PtAl$_{2}$ in Fm$\bar{3}$m, Nb impurity, rich limits from the elemental reference phases or the onset of spontaneous vacancy formation, neglecting secondary compound phases; r2SCAN (remark: this method missed its lab check); equilibrium activation energy of diffusion by Al vacancies, from its most stable site (Pt-rich): 2.13 eV; equilibrium activation energy of diffusion by Al vacancies, from its most stable site (Al-rich): 3.58 eV
RhAl in Pm$\bar{3}$m, Zr impurity, rich limits from the elemental reference phases or the onset of spontaneous vacancy formation, neglecting secondary compound phases; optB86b-vdW on r2SCAN geometries (remark: the same calculation in r2SCAN missed its lab check); equilibrium activation energy of diffusion by Al vacancies, from its most stable site (Rh-rich): 2.18 eV; equilibrium activation energy of diffusion by Al vacancies, from its most stable site (Al-rich): 3.91 eV
Ru$_{2}$Al$_{3}$ in I4/mmm, Si impurity, rich limits from the elemental reference phases or the onset of spontaneous vacancy formation, neglecting secondary compound phases; r2SCAN (remark: this method missed its lab check); equilibrium activation energy of diffusion by Al vacancies, from its most stable site (Ru-rich): 3.17 eV; equilibrium activation energy of diffusion by Al vacancies, from its most stable site (Al-rich): 4.44 eV